Calculated properties

compound & symmetry & case & method & remark & result \\
\hline
ordered Si$_{0.5}$Ge$_{0.5}$O$_{2}$ & C222$_{1}$ & - & DFT-PBE & doubtful: it includes the strain energy of another functional's geometry & ΔH$_{mix}$ relative to SiO$_{2}$ (P41212) and GeO$_{2}$ (P41212) 15.53 meV atom⁻¹ \\
Ge$_{5}$Si$_{2}$C & P3m1 & (11-20)-oriented surface, 3.8 Å film & DFT-PBEsol & - & CBM depth below vacuum 4.4 eV \\
fluorite CaF$_{2}$ & - & substitutional oxygen impurity at the fluorine site, 1 in 32 & PBE+D3 & doubtful: it includes the strain energy of another functional's geometry & substitutional energy 4.6 eV \\
Pb$_{2}$SO & Pmc2$_{1}$ & - & rVV10 & - & V/N 25 Å3/atom \\